Simulation summary

ωB97X-D3(BJ) predicts that the protonolysis reaction Mo(OH)3F3(g) + H2O(g) → Mo(OH)4F2(g) + HF(g) has a Mo-O distance (new bond, first product) of 1.85 angstrom, a Mayer bond index for the Mo-O bond formed in the first product of 1.17, a Hirshfeld charge of Mo in the first product of 1.05 e, a H-F bond length in the second product (bond formed by the reaction) of 0.93 angstrom and a MBO of the newly formed H–F bond in product 2 of 0.97.